Computed values

Q: What does PET-OMat-S (machine-learned potential) give for the neutral Se vacancy (next to 1 Pt and 2 Sn) in a sheet of SnPtS₂Se₂ (36-atom cell, from the pure elements)?
A: The ΔE_f is 1.23 eV.

Task: estimate the optB88-vdW result for a neutral Si interstitial in Sn4Ge3Si5 [Pm] (24-atom cell, from the pure elements) (remark: doubtful: it includes the strain energy of another functional's geometry).
Answer: ΔE_f 3.05 eV

Q: What does r²SCAN give for neutral Sc on the Bi site in Sc₁₀Ga₃Bi₃ [P6̄2m] (32-atom cell, from the pure elements)?
A: The ΔE_f is 3.15 eV.

Q: What does HSE06 give for a neutral Si-on-Ni antisite in Rh4NiSi2 [R-3m] (28-atom cell, from the pure elements) (remark: doubtful: it includes the strain energy of another functional's geometry)?
A: The ΔE_f is -2.39 eV.

Task: estimate the PBEsol result for the neutral Ga vacancy (site 1 of 4) in Ga₂AlN₃ [Pm] (48-atom cell, from the pure elements).
Answer: ΔE_f 7.61 eV

Task: estimate the SG4 result for the neutral Ru vacancy in MgRuAs [P4/nmm] (24-atom cell, from the pure elements) (remark: doubtful: it includes the strain energy of another functional's geometry).
Answer: ΔE_f 0.65 eV

Q: What does r²SCAN give for the neutral Ag vacancy (6-fold site) in LaAg₅ [F4̄3m] (24-atom cell, La-rich)?
A: The ΔE_f is 0.50 eV.

Q: What does HSE06 give for neutral Co on the Pt site (site 4 of 4) in CoPt₄Ni₃Si₈ [Pm] (32-atom cell, from the pure elements) (remark: doubtful: it includes the strain energy of another functional's geometry)?
A: The ΔE_f is 1.00 eV.

Task: estimate the LDA result for a neutral Cs interstitial in Cs2Hg3Se4 [C2/m] (36-atom cell, from the pure elements) (remark: doubtful: it includes the strain energy of another functional's geometry).
Answer: ΔE_f -0.44 eV

Task: estimate the LDA result for a neutral interstitial Cu atom in Cd₂HgSe₃ [Cm] (30-atom cell, from the pure elements) (remark: doubtful: it includes the strain energy of another functional's geometry).
Answer: ΔE_f 1.23 eV

Q: What does LDA give for the neutral Al vacancy (site 5 of 7) in CoAl₃ [P1̄] (32-atom cell, Co-rich) (remark: doubtful: it includes the strain energy of another functional's geometry)?
A: The ΔE_f is 0.99 eV.

Q: What does rev-vdW-DF2 give for the neutral Sb vacancy in ordered LaAs₀.₅Sb₀.₅ [P6₃/mmc] (32-atom cell, from the pure elements) (remark: doubtful: it includes the strain energy of another functional's geometry)?
A: The ΔE_f is 2.88 eV.